DFT results

formula  case  method  remark  high-frequency dielectric constant along a  high-frequency relative permittivity ε∞ in the b direction  ε∞ along c
rutile TiO2 codoped with 2 Al_Ti and 1 Mo_Ti per 16 f.u.  lowest in energy of the arrangements tried, relaxed to σij = 0, Cm space group, indexed on the ideal rutile cell with a ≤ b  PBEsol on r2SCAN+rVV10 geometries  this method missed its lab check  6.80  6.80  8.04